Simulation summary

compound; system; method; remark; energy of segregation from the most favorable bulk W site (negative for exothermic segregation) [eV]
interstitial C at the asymmetric 52.2° grain boundary (3 -4 0)/(2 -11 10) (Σ75) in bcc W; site ranked 122 of 135 from the most stable by a learned potential, 0.66 solute atoms per nm²; RPBE; not checked against measurements; -0.32